DFT results

YbScRh2Te2 (P-4m2) was studied in r2SCAN meta-GGA, where its ΔHf equals -1.2 eV atom⁻¹.

Within HSE06+D3(BJ), NbSn2Se3S3 (R3) (remark: doubtful: it includes the strain energy of another functional's geometry) is found to have a ΔHf of -0.6 eV atom⁻¹.

Within r2SCAN meta-GGA, Mn5Ni (Amm2) is found to have a ΔHf of 0.4 eV atom⁻¹.

CaMgGe2P4 (I-4) was studied in DFT (PBEsol) (remark: doubtful: it relaxed to a cell whose proportions differ from the given one's by over 8%), where its ΔHf equals -0.4 eV atom⁻¹.